Calculated properties

HSE06 on r2SCAN geometries gives O dopant on the C sublattice at the Si core of the 90° Shockley partial on the basal plane in SiC (space group P63mc) (4H polytype, Burgers vector 1/3⟨1-100⟩, line along ⟨11-20⟩, glide plane (0001), core structure: glide set, with the single-period reconstruction, one defect per 12.3 Å of line) (remark: the same calculation in r2SCAN missed its lab check in Si; the clean core has a lower form, which was corrected for) a defect–dislocation binding energy at EF = EV + 0.76 eV, positive for attraction of 0.68 eV and a defect–dislocation binding energy at EF = EV + 2.61 eV, positive for attraction of 2.20 eV.

HSE06 on r2SCAN geometries gives Li_i at the P core of the Lomer edge dislocation in InP (space group F-43m) (Burgers vector 1/2⟨110⟩, line along ⟨110⟩, glide plane (001), core structure: 5/7 ring, one defect per 16.7 Å of line) (remark: the same calculation in r2SCAN missed its lab check in Si; may be much too strong, as the cell's other dislocations add to the shear; only the best place tried, as it's hardly bound or is repelled; includes the potential of a charged line, which depends on the cell; the crystal between the cell's cores is strongly sheared) a defect–dislocation interaction energy at defect charge q = +1, with attraction counted as positive of -0.02 eV.

r2SCAN predicts that As on Ga's site at the As core of the Lomer edge dislocation in GaAs (space group F-43m) (Burgers vector 1/2⟨110⟩, line along ⟨110⟩, glide plane (001), core structure: 5/7 ring, one defect per 16.0 Å of line) (remark: this method missed its lab check in Si; the crystal between the cell's cores is strongly sheared) has a defect–dislocation interaction energy at defect charge q = 0, with attraction counted as positive of 1.06 eV.

HSE06 on r2SCAN geometries gives interstitial Cl at the 90° Shockley partial in Si (space group Fd-3m) (Burgers vector 1/6⟨112⟩, line along ⟨110⟩, glide plane (111), core structure: glide set, with the single-period reconstruction, one defect per 15.4 Å of line) (remark: the same calculation in r2SCAN missed its lab check; the clean core has a lower form, which was corrected for) a defect–dislocation binding energy at EF = EV + 0.1 eV, positive for attraction of 1.55 eV and a defect–dislocation binding energy at EF = EV + 0.98 eV, positive for attraction of 1.88 eV.

HSE06 on r2SCAN geometries gives Lomer edge dislocation with an O interstitial in C (space group Fd-3m) (Burgers vector 1/2⟨110⟩, line along ⟨110⟩, glide plane (001), core structure: 5/7 ring, one defect per 10.1 Å of line) (remark: the same calculation in r2SCAN missed its lab check in Si; the crystal between the cell's cores is strongly sheared) a defect–dislocation binding energy at EF = EV + 0.03 eV, positive for attraction of 7.82 eV and a defect–dislocation binding energy at EF = EV + 4.49 eV, positive for attraction of 7.82 eV.

r2SCAN predicts that Si_Al at the As core of the 30° Shockley partial dislocation in AlAs (space group F-43m) (Burgers vector 1/6⟨112⟩, line along ⟨110⟩, glide plane (111), core structure: glide set, with its core atoms paired along the line, one defect per 16.1 Å of line) (remark: this method missed its lab check in Si; includes the potential of a charged line, which depends on the cell) has a defect–dislocation binding energy at EF = EV + 0.69 eV, positive for attraction of 0.07 eV and a defect–dislocation binding energy at EF = EV + 1.05 eV, positive for attraction of 0.65 eV.

PBEsol gives Mg solute substituting for Pt at the 60° dislocation with Burgers vector 1/2⟨110⟩ in Pt (space group Fm-3m) (Burgers vector 1/2⟨110⟩, line along ⟨110⟩, glide plane (111), one defect per 8.3 Å of line) (remark: the same calculation in r2SCAN missed its lab check in other metals) a defect–dislocation binding energy, positive for attraction of 0.08 eV.

r2SCAN on PBEsol geometries gives Y substituting for Ta at a ⟨100⟩ edge dislocation in Ta (space group Im-3m) (Burgers vector ⟨100⟩, line along ⟨011⟩, glide plane (011), one defect per 9.3 Å of line) (remark: this method missed its lab check) a defect–dislocation binding energy, positive for attraction of 2.41 eV.